DFT results

With HSE06, we obtain for Sr2Pb [Fm-3m, #225] a calculated VBM–CBM gap of 0.76 eV.